DFT results

When *CH2CHCH2O → *CH2CHCH2 + *O over Ru(0001) is calculated with rev-vdW-DF2 (remark: this method missed its lab check), the energy barrier for the surface reaction from the adsorbed initial state is 0.60 eV.